Simulation summary

TaN (P-6m2), dissolved Si, rich limits set by the pure elements or spontaneous vacancies, ignoring other compounds by RPBE on r2SCAN geometries (remark: the same calculation in r2SCAN missed its lab check; this route is in doubt) => equilibrium activation energy Q for diffusion via Ta vacancies in the Ta-rich limit, measured from its lowest-energy site 5.94 eV, activation energy for Ta-vacancy-mediated diffusion at equilibrium under N-rich conditions, referenced to the most stable site 3.57 eV
SiH(NMe2)3 adsorbed on TiN(111), with a full layer of O in the places of the next N, molecular adsorption, coverage 1.08 nm⁻² by r2SCAN+rVV10 (remark: an idealized termination; at best metastable, as a reacted form is lower in r2SCAN+rVV10; a bond of the surface opens) => Bader charge on the adsorbate (net, positive for electron loss) 0.22 e, Δφ upon adsorption -3.08 eV